Calculated properties

Crystal & Symmetry & Case & Method & Remark & net magnetic moment μ [μ_B/atom] \\
\hline
NbPd$_{2}$Cu & P4/mmm & - & TPSS & doubtful: a missing or small moment may come from starting with too little spin, or none & 0.00 \\
MgVI$_{4}$ & P2/m & - & r²SCAN+D3(BJ) & - & 0.50 \\
FeCo$_{2}$PdN & P4/mmm & - & SCAN & - & 1.33 \\
Sm$_{2}$ZnAl & P4/mmm & in the Sm$_{2}$ZnIn lattice & DFT-r2SCAN & - & 3.02 \\